DFT results

crystal & space group & system & method & remark & result \\
\hline
Cd$_{6}$SnSb & P4/mmm, tetragonal & point defect Pb$_{\mathrm{Cd}}$ (next to 8 Cd and 2 Sb), 16.7% Pb-doped & DFT (PBE) & - & density of states N(E) averaged over approximately E$_{F}$ ± 0.4 eV 0.430 states/eV per atom \\
cobalt trifluoride & R$\bar{3}$c, rhombohedral & (10$\bar{1}$0) facet, thickness t = 7.4 Å & DFT (PBE) & not the ground state & electron affinity χ 7.74 eV \\
TlAlPAs & Pm, monoclinic & (010) facet, thickness t = 14.6 Å & DFT (PBE) & - & ionization potential 5.08 eV \\
KNaTa$_{2}$O$_{6}$ & R3, rhombohedral & - & MACE-MPA-0+D3(BJ) (machine-learned potential) & - & VRH shear modulus G 40.07 GPa; isotropic Young's modulus in the Voigt–Reuss–Hill (VRH) scheme 101.8 GPa; largest normal-mode wavenumber at the simulation cell's Brillouin-zone center 791.1 cm-1; excess enthalpy over a mechanical mixture of R$\bar{3}$ NaTaO$_{3}$ and R$\bar{3}$ KTaO$_{3}$ 15.71 meV per atom; Poisson's ratio from the Hill-averaged bulk and shear moduli 0.271; longitudinal wave velocity of the polycrystalline aggregate 4.574 km s⁻¹ \\
CdZn$_{3}$S$_{4}$ & P3m1, trigonal & point defect In$_{\mathrm{Cd}}$, 1 out of 4 & DFT (PBE) & - & lattice parameter a 3.918 Å; c lattice constant 13.11 Å; mean distance between the dopant and its 4 nearest neighbours 2.603 Å; volume change per atom 1.030 % \\
TiNb2N3 & Cmcm & (010) surface, 22.9 Å film & PET-OMAD-S (machine-learned potential) & - & surface energy 2.02 J/m^2 \\
Ga$_{3}$N$_{2}$As & I$\bar{4}$m2, tetragonal & - & DFT (PBE) & - & formation enthalpy -0.16 eV/atom \\
AlGaB4N6 & Pm & - & DFT (PBEsol) & - & computed widest DOS gap near the Fermi level E$_{F}$ 2.603 eV; computed energy gap between occupied and unoccupied states 2.603 eV \\